Computed values

Within r2SCAN+D4, Ge1 S1 Se1 [Pmmn] is found to have a calculated Kane parameter E_p for the transition across the lowest direct bandgap of 0.39 eV.

C8F [P-6m2] was studied in r2SCAN, where its shear elastic modulus equals 95 GPa and its Young's modulus equals 232 GPa.

Ac3 H4 N3 Sr2 [I4/mmm] was studied in r2SCAN, where its bulk modulus B_0 equals 60 GPa.

La2 O10 Se3 [C2/c] (temperature: 300) was studied in Boltzmann equation in PET-MAD, on a structure that the potential relaxed and DFT didn't, where its wave-like tunneling fraction of κ_L at room temperature from the Boltzmann transport equation with a machine learning potential equals 39.03 %, its relative weight of the four-phonon channel in the scattering of phonons that carry heat, from MLIP-based Boltzmann transport at room temperature equals 24.2 %, its thermal-conductivity-weighted median phonon mean free path at room temperature from the BTE with a machine-learning interatomic potential equals 3.5 nm, its phonon thermal conductivity along a at room temperature from the BTE with MLIP force constants equals 0.69 W/(m K), its b-axis lattice thermal conductivity at room temperature (machine-learned interatomic potential, phonon BTE) equals 1.04 W/(m K) and its lattice thermal conductivity along [001] at room temperature obtained by solving the BTE with MLIP force constants equals 0.82 W/(m K).

Experiment gives Mo1 O5 P1 (P4/n) a density of 4.19 g/cm³ (single crystal, X-ray density, X-ray diffraction). Within r2SCAN+U, Mo1 O5 P1 [Cc] is found to have a crystal density of 3.96 g/cm3 and an energy above the lowest-energy combination of other phases of 6 meV per atom.

Within r2SCAN, the (21-30) surface of Ta3WN4 [P-6m2] is found to have a surface energy per unit area of 2.48 J m-2.

Y3RhO [Pnma] was studied in PBEsol, where its resistivity of a square wire of width 8 nm at room temperature equals 182.7 μΩ-cm.

The (10-11) surface of Li2Ag [P6/mmm] was studied in PBEsol, where its work function Φ equals 3.14 eV.

Within Boltzmann equation in PET-OMat, on a structure that the potential relaxed and DFT didn't, Cr1 Cu1 S2 [R3m] (temperature: 300) is found to have a mean lattice thermal conductivity κ_L at room temperature (BTE, machine learning potential) of 2.30 W/(m K), a κ_L along the highest-κ_L direction (BTE, MLIP, 300 K) of 2.60 W/(m K), a κ_L along the lowest-κ direction at room temperature (MLIP, BTE) of 1.70 W/(m K), an anisotropy factor κ_lat(max)/κ_lat(min) at room temperature from the BTE with MLIP force constants of 1.53, a mean phonon thermal conductivity κ_ph at room temperature for isotopically pure material (Boltzmann transport, machine-learned force field) of 2.30 W/(m K) and an average phonon broadening relative to mode frequency at room temperature from the BTE with a machine-learning force field of 7.70 %.

Within r2SCAN+rVV10, a Ge1 Hf1 S3(0001) slab [R3c] (remark: may be polar) is found to have a surface energy per unit area of 0.44 J m-2.

Within r2SCANh, Ac1 Au1 O2 [R-3m] (remark: without LO-TO splitting) is found to have a highest phonon wavenumber at q = 0 (without LO–TO splitting) of 639 cm-1.

Cr4 Ge1 O18 Ti5 [P-1] was studied in HSEsol, where its total (electronic + ionic) dielectric constant equals 25.1.

Within HSE06 with independent particles, at long wavelengths, Mg1 O3 Pd1 [P2_1/c] is found to have a long-wavelength birefringence in the independent-particle approximation with HSE06 bands of 0.042 and a long-wavelength refractive index (HSE06-IPA) of 2.57.

B12 Li5 Si2 [P2_1/m] was studied in r2SCAN, where its magnetic moment per atom equals 0.00 μB per atom.

Within Boltzmann equation in PET-MAD, on a structure that the potential relaxed and DFT didn't, Al2 O6 Sc1 Ti1 [R3] (temperature: 300, grain: 20) is found to have an average lattice thermal conductivity at room temperature for a grain size of 20 nm (BTE, machine-learning potential) of 4.79 W/(m K).

Within the bands' velocities (r2SCAN, with PBEsol's spin-orbit correction), Hf1 N4 Sc2 Ti1 [R-3m] (spin-orbit: if heavy) is found to have a plasma frequency ω_p (r²SCAN, with any spin-orbit correction) of 5.39 eV.

a Se1 Sn2 Te1(1 2 0) slab [P2_1/c] was studied in r2SCAN+rVV10, where its surface energy per unit area equals 0.37 J m-2.

Within PBEsol, Li2Pd2H5 [P4/mmm] is found to have a magnetic moment per atom of 0.00 μB per atom.

Al3 Mg2 Si5 [P4/mmm] was studied in r2SCAN, where its bulk modulus B_0 equals 76 GPa.

Within r2SCAN+rVV10, Be1 Li1 Sb1 [P6_3mc] is found to have a bulk modulus B_0 of 60 GPa.

As3 Be2 Li3 Zn1 [P3m1] was studied in r2SCAN, where its high-frequency dielectric constant ε_∞ (r2SCAN) equals 8.68.

Within r2SCAN, B5 Be1 Sc3 [P-62m] is found to have a crystal density of 3.44 g/cm3, an E_coh of 5.93 eV/atom and a N(E_F) of 0.286 per eV per atom.

As2 Co2 Ni3 [Ibam] was studied in r2SCAN+DMFT at 600 K with a fixed double counting, paramagnetic, with an assumed rate for phonons (remark: with mostly assumed scattering), where its dc resistivity ρ at T = 600 K (DMFT) equals 75 μΩ-cm.

an As3 Cs2 P4 Tl1(1 0 -1) slab [Cc] was studied in r2SCAN+rVV10, where its surface energy per unit area equals 0.24 J m-2.